{"compound": "Lu₉ZnGa₂", "space_group": "No. 65", "method": "hybrid DFT (HSE06)", "theoretical band gap [eV]": 0.0}